SiO<sub>2</sub> on the basal planes of 4H-SiC, C atom (bonded to 1 P at 1.82 Å and 3 Si at 1.89 to 1.98 Å; bonded to the added P; 1.3 Å into the 4H-SiC from the interface at the Si face (0001) of 4H-SiC) at a Si dangling bond (backed by three C) with P in place of the Si (charge +1; spin moment 1 μB; 0.9 Å into the 4H-SiC from the interface at the Si face (0001) of 4H-SiC) in a stack / HSE (remark: one small model of the interface) / intrinsic-atomic-orbital (IAO) charge of C (ground state): -0.96 e